Calculated properties

compound, symmetry, system, method, remark, result
4H-carborundum, -, "Pd_{Si} center, 4H polytype, charge -2, spin 1, on the hexagonal site of Si, about C3v symmetry, nucleus: Pd with 4 C at 2.09 to 2.14 Å, part of the defect and with the most spin", PBEsol on HSE06 geometries, the ground state is unsure, ∫(ρ↑ − ρ↓) dV over the atom's Voronoi cell 0.637 electrons
HfO₂ (hafnium(IV) oxide), Pca2₁, "Hᵢ–Ti_{Hf} pair, charge -2, spin 1/2, about C1 symmetry, nucleus: Hf with 7 O at 2.05 to 2.22 Å, 3.4 Å from the atom with the most spin", DFT-HSE06, the electron may be partly the host's own, ∫(ρ↑ − ρ↓) dV over the atom's Voronoi cell 0.001 electrons; d contribution to the site's PAW-sphere spin magnetisation 0.001 electrons